Computed values

Formula	Symmetry	Case	Theory	Remark	Result
CrFe2Al	P4/mmm, No. 123	neutral point defect Va_Al, supercell size: 32 atoms	r²SCAN+rVV10	doubtful: the cells may be in different spin or electronic states, so their differences needn't come from the stated change	density of states within about 0.4 eV of the Fermi level 0.832 states/eV per atom; spin polarisation near the Fermi level -8.88 %; net spin moment of the cell 2.623 μB; largest spin moment on one atom 2.271 μB
LuPd2Au2	C2/m, No. 12	-	PBEsol	-	density of states within about 0.4 eV of the Fermi level 0.477 states/eV per atom; highest zone-centre vibration of the computed cell 151.2 cm⁻¹; energy of mixing from LuPd4 and LuAu4 in the I4/m structure -23.18 meV/atom